Formula & Space group & Case & Functional & Remark & Isotropic hyperfine coupling constant of ¹⁷⁷Hf [MHz] & Axial part (A∥ − A$_{iso}$)/2 of the ¹⁷⁷Hf hyperfine tensor [MHz] \\
\hline
monoclinic HfO2 & P21/c & Zr on Hf's site next to interstitial Cu, charge +2, spin 1/2, about C1 symmetry, nucleus: Hf with 7 O at 2.04 to 2.23 Å and 1 Cu at 2.55 Å, 2.55 Å from the atom with the most spin, the higher in isotropic coupling's size of 2 such & DFT-HSE06 & hardly checked against measurements for such a metal; the isotropic part lacks core polarization & -5.51 & -0.32 \\